Simulation summary

formula; system; theory; remark; mean Cl-Al ICOHP for added Cl bonded to 1 Al [eV]; average covalent bond order ICOBI between Cl and Al for newly added Cl bonded to 1 Al
initially bare α-Al2O3(0001), after replacing 2.9 O per nm² by 2 Cl each; 1.37 nm² cell; r²SCAN+rVV10; from a provisional projection; -7.64; 0.91
AlN(10-10), with one OH on each top Al and one H on each top N, after adsorbing 1.1 HCl per nm²; simulation cell with a 0.93 nm² cross-section parallel to the surface; r²SCAN+rVV10; "from a provisional projection; the starting surface has a lower form"; -6.79; 0.77